Computed values

Crystal  Case  Method  Remark  Gibbs free energy at 25 °C of the upper point relative to the lower point (points taken from the ωB97M-V barrier) [kJ mol⁻¹]
Si–N bond-breaking reaction between H<sub>3</sub>PO<sub>4</sub> and Si(NHSiH<sub>3</sub>)(OH)<sub>2</sub>-NHSiH<sub>3</sub> (silicon nitride in the cluster approximation) under aqueous conditions  associative pathway, 3 additional explicit waters, etchant concentration 1 mol/L  B3LYP-D4/C-PCM  this method missed its lab check; ωB97M-V's Si-N barriers are far below those from measured etch rates  37.5
Mo-O bond breaking by HF<sub>2</sub>⁻(aq) in MoO<sub>3</sub> modeled as a MoO<sub>2</sub>(OH)-OMoO<sub>2</sub>OH cluster  with 3 extra explicit water molecules and 1 M etchant, route where the new group first attaches to the metal  B3LYP-D4/C-PCM  this method missed its lab check; rough, as its top isn't a saddle; the metal has fewer neighbors than in many solids, so may react far more easily than its film; the metal may hold too few waters; ωB97M-V's barriers on metals are below measured ones; forms with a further bridge, which can be much lower, were left out  25.7
reaction in water in which peracetic acid oxidizes the Si–Si bond of SiH(SiH<sub>3</sub>)F–SiH<sub>3</sub> (a molecular model of silicon)  microsolvated by 3 additional H2O, c(etchant) = 1 mol/L, oxidation in multiple steps  B3LYP-D4/C-PCM  this method missed its lab check  61.8
Si-Ge bond breaking by HF<sub>2</sub>⁻(aq) in SiGe modeled as a Si(SiH<sub>3</sub>)<sub>2</sub>(OH)-GeH<sub>3</sub> cluster  associative pathway, 3 additional explicit waters, etchant concentration 1 mol/L  B3LYP-D4/C-PCM  this method missed its lab check; rough, as its top isn't a saddle; ωB97M-V's barriers for Ge and SiGe are far above those from measured etch rates  78.6
B–O bond breaking by OH⁻(aq) in the B(OH)F-OSi(OH)<sub>3</sub> cluster model of borosilicate glass  associative pathway, 3 additional explicit waters, etchant concentration 1 mol/L  B3LYP-D4/C-PCM  this method missed its lab check  63.5
Ge–Si bond oxidation in GeH<sub>2</sub>(SiH<sub>3</sub>)-SiH<sub>3</sub> (SiGe model cluster) by aqueous HO<sub>2</sub>⁻  microsolvated by 3 additional H2O, c(etchant) = 1 mol/L, oxidation in multiple steps  B3LYP-D4/C-PCM  this method missed its lab check; ωB97M-V's barriers for Ge and SiGe are far above those from measured etch rates  51.7
Si-Si bond oxidation step in aqueous H<sub>2</sub>O<sub>2</sub> for SiHF-Si on a (100)-like edge of a ten-atom cage cluster cut from bulk Si and terminated with H  microsolvated by 3 additional H2O, c(etchant) = 1 mol/L, oxidation in multiple steps  B3LYP-D4/C-PCM  this method missed its lab check  82.6
HF-induced splitting of Ga(OH)<sub>2</sub>(H<sub>2</sub>O)-OGa(OH)<sub>2</sub>(H<sub>2</sub>O) (Ga<sub>2</sub>O<sub>3</sub> model cluster) at its Ga–O bond with H<sub>3</sub>O⁺ as co-reactant under aqueous conditions  microsolvated by 3 additional H2O, c(preassociated etchant) = 1 mol/L, entering ligand first adds to the metal center  B3LYP-D4/C-PCM  this method missed its lab check; the metal has fewer neighbors than in many solids, so may react far more easily than its film; the metal may hold too few waters; ωB97M-V's barriers on metals are below measured ones; forms with a further bridge, which can be much lower, were left out  43.7
Al-As hydrolysis step in acidic wet etching of AlAs (modeled by the AlCl₂(H₂O)-AsH₂ cluster) with aqueous H₃O⁺  3 extra explicit H2O, [etchant] = 1 M, hydrolysis pathway  B3LYP-D4/C-PCM  this method missed its lab check; the metal has fewer neighbors than in many solids, so may react far more easily than its film; the metal may hold too few waters; ωB97M-V's barriers on metals are below measured ones  26.9
cleavage of the B–O bond in the borosilicate glass model cluster B(OH)F-OSi(OH)<sub>3</sub> by aqueous H<sub>3</sub>PO<sub>4</sub>  associative pathway, 3 additional explicit waters, etchant concentration 1 mol/L  B3LYP-D4/C-PCM  this method missed its lab check  47.5
neutral Sn–O bond hydrolysis in Sn(OH)<sub>3</sub>–OSn(OH)<sub>3</sub> (SnO<sub>2</sub> cluster model) in water  no further explicit waters, etchant at 1 mol/L, hydrolysis  B3LYP-D4/C-PCM  this method missed its lab check; the metal has fewer neighbors than in many solids, so may react far more easily than its film; the metal may hold too few waters; ωB97M-V's barriers on metals are below measured ones; forms with a further bridge, which can be much lower, were left out  33.6
the aqueous cleavage of the Si-O bond of Si(OH)2F-OSiH3 (a cluster model of SiO2) by water (helped by acetic acid)  3 further explicit waters, etchant at 1 mol/L, associative path  B3LYP-D4/C-PCM  this method missed its lab check  57.0
reaction of the F⁻ anion with Al(OH)F(H<sub>2</sub>O)–OAl(OH)<sub>2</sub>(H<sub>2</sub>O) (model compound for Al<sub>2</sub>O<sub>3</sub>) that cleaves the Al–O linkage in water  with 3 extra explicit water molecules and 1 M etchant, route where the new group first attaches to the metal  B3LYP-D4/C-PCM  this method missed its lab check; the metal has fewer neighbors than in many solids, so may react far more easily than its film; the metal may hold too few waters; ωB97M-V's barriers on metals are below measured ones; forms with a further bridge, which can be much lower, were left out  28.3
the aqueous cleavage of the Si-Ge bond of SiH2(GeH3)-GeH3 (a cluster model of SiGe) by water (helped by HF)  3 further explicit waters, etchant at 1 mol/L, direct path with no adduct  B3LYP-D4/C-PCM  this method missed its lab check; ωB97M-V's barriers for Ge and SiGe are far above those from measured etch rates  139.5
rupture of the Si–O bond of SiF<sub>3</sub>-OSi(OH)<sub>3</sub> (a molecular model of SiO<sub>2</sub>) by H<sub>2</sub>PO<sub>4</sub>⁻-assisted water attack in aqueous medium  associative pathway, 3 additional explicit waters, etchant concentration 1 mol/L  B3LYP-D4/C-PCM  this method missed its lab check; a lower path may exist  43.3
the aqueous cleavage of the Si-F bond of Si(OH)F2-F by water  3 further explicit waters, in pure water, associative path  B3LYP-D4/C-PCM  this method missed its lab check  17.7
dimer opening by HF<sub>2</sub>⁻ in water at the Si-Si bond of SiH-Si (silicon cluster model: Si9 cage from Si(100), H-terminated)  associative pathway, 3 additional explicit waters, etchant concentration 1 mol/L  B3LYP-D4/C-PCM  this method missed its lab check  88.2
aqueous oxidation of the Si-Si bond of Si(OH)-Si at a corner of a ten-atom cage cut from silicon and capped with H, as on a (111) face (a cluster model of silicon) by peracetic acid  microsolvated by 3 additional H2O, c(etchant) = 1 mol/L, oxidation in multiple steps  B3LYP-D4/C-PCM  this method missed its lab check  84.6
aqueous-phase rupture of the Ge–O linkage in Ge(OH)<sub>3</sub>-OSi(OH)<sub>3</sub>, a cluster mimicking the oxide on SiGe, by the OH⁻ anion  associative pathway, 3 additional explicit waters, etchant concentration 1 mol/L  B3LYP-D4/C-PCM  this method missed its lab check  25.9
Si–N bond-breaking reaction between HCl and Si(OH)<sub>3</sub>-N(SiH<sub>3</sub>)<sub>2</sub> (silicon nitride in the cluster approximation) under aqueous conditions  extra explicit H2O: 3, etchant: 1 mol/L, preassociated, pathway: direct, no adduct  B3LYP-D4/C-PCM  this method missed its lab check; ωB97M-V's Si-N barriers are far below those from measured etch rates  70.7
the aqueous cleavage of the Si-O bond of Si(CH3)3-OSiH3 (a cluster model of a low-k organosilicate) by OH⁻ with N(CH3)4⁺  3 further explicit waters, etchant at 1 mol/L, its parts already together, associative path  B3LYP-D4/C-PCM  this method missed its lab check  79.4
reaction of the F⁻ anion with SiF<sub>3</sub>–OSi(OH)F<sub>2</sub> (model compound for SiO<sub>2</sub>) that cleaves the Si–O linkage in water  associative pathway, 3 additional explicit waters, etchant concentration 1 mol/L  B3LYP-D4/C-PCM  this method missed its lab check  44.7
the aqueous cleavage of the Si-Si bond of SiH(NH2)2-SiH3 (a cluster model of silicon-rich nitride) by HF2⁻  3 further explicit waters, etchant at 1 mol/L, associative path  B3LYP-D4/C-PCM  this method missed its lab check; probably overstates the barrier, as another protonated group would leave first  68.1
reaction of HF with GeH(SiH<sub>3</sub>)(OH)–SiH<sub>3</sub> (model compound for SiGe) that cleaves the Ge–Si linkage in aqueous solution  associative pathway, 3 additional explicit waters, etchant concentration 1 mol/L  B3LYP-D4/C-PCM  this method missed its lab check; ωB97M-V's barriers for Ge and SiGe are far above those from measured etch rates  162.7